DFT results

HSE06 hybrid DFT gives the C–Ta complex (CO–TaHf) in monoclinic hafnium(IV) oxide (charge +2, spin 1/2, on the O site with 3 Hf at a mean 2.08 Å, about C1 symmetry, nucleus: O with 1 C at 1.44 Å, 1 Ta at 2.19 Å and 2 Hf at 2.22 to 2.23 Å, 1.44 Å from the atom with the most spin) a net p spin on the atom (in its PAW sphere) of 0.045 electrons.
HSE06-D3(BJ)//r2SCAN+rVV10 predicts that the reaction O-Co(C5H5)* + HCOOH → O-Co(O2CH)* + CpH (co-reactant's ligand exchange; following O-H* + CoCp2 → O-Co(C5H5)* + CpH; the grafted Co is bonded to one O and one OH of the surface) on α-cristobalite SiO2(101) with 4.9 single silanols per nm² (1.63 nm² cell) (remark: not checked against measurements; the reference surface isn't in its lowest form) has a desorption energy of the gaseous product of 0.19 eV.